First-principles data

When AlRbAsH in P3m1, #156 is calculated with r2SCAN meta-GGA (remark: doubtful), the hole effective mass (harmonic mean over directions) is 0.512 m_e.
We ran DFT (PBEsol) on Cd5ZnS5Se in P3m1 and found that its hole effective mass (harmonic mean over directions) is 0.306 m_e, its isotropic shear modulus μ (Hill approximation) is 18.53 GPa, its Young's modulus (Voigt–Reuss–Hill average) is 50.51 GPa, its second-order elastic constant C$_{11}$ is 86.67 GPa and its second-order elastic constant C$_{12}$ is 51.01 GPa.
We ran DFT (PBEsol) on GaOsNbBe in F-43m, #216 (remark: doubtful: the gap is so narrow that the bands may be inverted) and found that its hole effective mass (harmonic mean over directions) is 0.366 m_e.
We ran DFT-LDA on ordered In$_{0.4}$Ga$_{0.4}$Al$_{0.2}$N in Imm2, #44 and found that its hole effective mass (harmonic mean over directions) is 0.873 m_e.
When Hf2SnS6 in C2/m is calculated with vdW-DF3-opt1, the hole effective mass (harmonic mean over directions) is 0.660 m_e.
We ran r²SCAN+rVV10 on Zn3MoO6 in R-3 and found that its hole effective mass (harmonic mean over directions) is 2.542 m_e.
When OsCaBaO$_6$ in P3, #143 is calculated with MS0 (remark: doubtful), the hole effective mass (harmonic mean over directions) is 2.634 m_e.
We ran DFT (PBEsol) on LaNaTe$_2$ in R-3m, #166 and found that its hole effective mass (harmonic mean over directions) is 0.803 m_e, its isotropic shear modulus μ (Hill approximation) is 16.04 GPa, its Young's modulus (Voigt–Reuss–Hill average) is 40.58 GPa, its second-order elastic constant C$_{11}$ is 59.31 GPa and its second-order elastic constant C$_{12}$ is 18.19 GPa.
We ran r2SCAN meta-GGA on CaO$_3$ in Aea2, #41 and found that its hole effective mass (harmonic mean over directions) is 1.981 m_e.
When AlAuSe$_2$ in R-3m, #166 is calculated with MS-PBEl, the hole effective mass (harmonic mean over directions) is 0.523 m_e.
When K3BrCl2F6 in C2/m is calculated with DFT (PBEsol) (remark: doubtful), the hole effective mass (harmonic mean over directions) is 3.414 m_e.
When C$_2$HgN$_2$Te$_2$ in P2$_1$/c, #14 is calculated with r²SCAN+D3(BJ) (remark: doubtful: it relaxed to a cell whose proportions differ from the given one's by over 8%), the hole effective mass (harmonic mean over directions) is 0.912 m_e.
When GaAlMg$_3$S$_6$ in R3m, #160 is calculated with DFT (PBEsol), the hole effective mass (harmonic mean over directions) is 0.817 m_e, the isotropic shear modulus μ (Hill approximation) is 14.78 GPa, the Young's modulus (Voigt–Reuss–Hill average) is 41.31 GPa, the second-order elastic constant C$_{11}$ is 86.91 GPa and the second-order elastic constant C$_{12}$ is 52.04 GPa.
When CuRbSe in P-6m2, #187 is calculated with r2SCAN meta-GGA (remark: doubtful), the hole effective mass (harmonic mean over directions) is 0.353 m_e.
We ran DFT (PBEsol) on Ca$_4$GeS$_5$ in I4, #79 and found that its hole effective mass (harmonic mean over directions) is 0.598 m_e, its isotropic shear modulus μ (Hill approximation) is 38.55 GPa, its Young's modulus (Voigt–Reuss–Hill average) is 94.98 GPa, its second-order elastic constant C$_{11}$ is 130.2 GPa and its second-order elastic constant C$_{12}$ is 31.21 GPa.
We ran r2SCAN meta-GGA on La$_3$NOSe$_2$ in C2/m, #12 and found that its hole effective mass (harmonic mean over directions) is 1.417 m_e and its max. Γ phonon freq. (computed cell) is 525.8 cm-1.
When Ca4Ga6O13 in I-43m is calculated with r2SCAN meta-GGA (remark: doubtful), the hole effective mass (harmonic mean over directions) is 6.981 m_e.
We ran DFT (PBEsol) on Ru3As7P5 in P1 (remark: doubtful) and found that its hole effective mass (harmonic mean over directions) is 0.468 m_e.
We ran optB88-vdW on Sn2SSe3 in C2 and found that its hole effective mass (harmonic mean over directions) is 0.482 m_e.
When Al$_2$S$_2$Se in Immm, #71 is calculated with mTASK, the hole effective mass (harmonic mean over directions) is 0.552 m_e.
When LiCa$_2$O$_2$Br in R-3m, #166 is calculated with r2SCAN meta-GGA, the hole effective mass (harmonic mean over directions) is 1.064 m_e.
We ran DFT (PBEsol) on ScKS$_2$ in P-3m1, #164 and found that its hole effective mass (harmonic mean over directions) is 0.468 m_e, its isotropic shear modulus μ (Hill approximation) is 31.08 GPa, its Young's modulus (Voigt–Reuss–Hill average) is 77.80 GPa, its second-order elastic constant C$_{11}$ is 99.79 GPa and its second-order elastic constant C$_{12}$ is 32.73 GPa.
We ran r²SCAN+D3(BJ) on As$_3$PSe$_6$ in Pm, #6 (remark: doubtful: the gap is so narrow that the bands may be inverted) and found that its hole effective mass (harmonic mean over directions) is 0.428 m_e.
When GeSi11 in Pmm2 is calculated with r2SCAN meta-GGA, the hole effective mass (harmonic mean over directions) is 0.227 m_e, the isotropic shear modulus μ (Hill approximation) is 68.37 GPa, the Young's modulus (Voigt–Reuss–Hill average) is 165.6 GPa, the Voigt-Reuss-Hill Poisson ratio ν$_{VRH}$ is 0.211 and the theoretical Vickers hardness (H$_v$, empirical model) is 10.32 GPa.
We ran PBEsol+SOC on AlAuS$_2$ in I-42d, #122 and found that its hole effective mass (harmonic mean over directions) is 0.462 m_e.
When RhVGe in F-43m, #216 is calculated with DFT (PBEsol), the hole effective mass (harmonic mean over directions) is 0.451 m_e, the isotropic shear modulus μ (Hill approximation) is 62.39 GPa, the Young's modulus (Voigt–Reuss–Hill average) is 168.6 GPa, the second-order elastic constant C$_{11}$ is 247.9 GPa and the second-order elastic constant C$_{12}$ is 158.4 GPa.
We ran DFT-LDA on PdBaTe in F-43m, #216 and found that its hole effective mass (harmonic mean over directions) is 0.146 m_e.
When TaAlCa$_2$O$_6$ in Fm-3m, #225 is calculated with DFT-LDA, the hole effective mass (harmonic mean over directions) is 1.116 m_e.
When RbLiTe in F-43m, #216 is calculated with r²SCAN+rVV10 (remark: doubtful), the hole effective mass (harmonic mean over directions) is 6.615 m_e.
We ran DFT (PBEsol) on ordered Li$_2$SiSe$_{0.5}$S$_{2.5}$ in P1, #1 (remark: doubtful) and found that its hole effective mass (harmonic mean over directions) is 1.744 m_e.
We ran PBEsol+D3(BJ) on lithium thioindate in P-4m2, #115 and found that its hole effective mass (harmonic mean over directions) is 0.543 m_e.
We ran TASK on ordered Ga$_{0.8}$Al$_{0.2}$P$_{0.8}$Sb$_{0.2}$ in Imm2, #44 and found that its hole effective mass (harmonic mean over directions) is 0.307 m_e.